Calculated properties

According to PBE0-D3(BJ)//ωB97X-D3(BJ), the product complex of the gas-phase protolysis Pt(MeCp)(CH3)3 + HBr → Pt(CH3)3Br + MeCpH (singlet; MeCpH: 1-methylcyclopentadiene) (remark: not checked against measurements) has a H(298 K) − ΣH(free reactants, 298 K) of -51.6 kJ mol⁻¹.
According to r2SCAN+rVV10, the reaction OH* + H2S → SH* + H2O (surface group's replacement) on hydroxylated rutile SnO2(110) with 4.7 terminal OH and 4.7 μ-OH per nm² (A = 1.29 nm² per surface cell) (remark: sensitive to the slab's thickness) has a Bader charge on the reacting Sn atom in the transition state of 2.48 e, a Bader charge on the reacting O atom in the transition state of -1.28 e, a Bader charge on the reacting S atom in the transition state of -0.53 e and a Bader charge on the reacting H atom in the transition state of 0.59 e.